Cd3HgS2Te2 in Pmm2 | LMBJ | hole mass (harmonic mean over directions): 0.359 m_e
In3GaS4 in Cm, +2% (100) biaxial strain, out-of-plane dimension fixed | rev-vdW-DF2 | hole mass (harmonic mean over directions): 0.175 m_e | energy relative to the unstrained cell: 5.752 meV/atom | mean in-plane stress, positive in tension: 1.845 GPa
As2SSe2 in C2/m, at 2 GPa | LDA+SOC | hole mass (harmonic mean over directions): 0.376 m_e
MgHgS2 in P3m1 | SCAN+rVV10 | hole mass (harmonic mean over directions): 0.357 m_e